Formula, Symmetry, System, Functional, Electronic density of states near the Fermi level (within about 0.4 eV) [states/eV per atom]
hexagonal In3Ag4Au, P-6m2, -, PBE+D4, 0.313
cubic ordered Sn0.875Si0.125, P-43m, "Sb_Si center, 1-in-4 replacement", PBEsol+D3(BJ), 0.137
tetragonal Sn7Ir5, I4mm, "Sb_Sn center (site 2 of 3), doped with 14.3% antimony", DFT-PBE, 0.295
monoclinic NbTa5N3, Cm, "O_N center (site 2 of 2), 1-in-9 replacement", DFT-PBE, 0.417
trigonal Cu2Ru4Ta3Ti3, P-3m1, "Sc_Ti center (14-fold site), doped with 8.33% scandium", DFT (r2SCAN), 0.501
LaB6, Pm-3m, -, WC, 0.127
tetragonal CdTi, P4/nmm, "Pb_Cd center, doped with 25% lead", DFT-PBE, 0.719
tetragonal ordered Ge0.5SiSn0.5C, I-4m2, "v_Sn^{×} center, 30-atom host supercell", BLYP, 0.218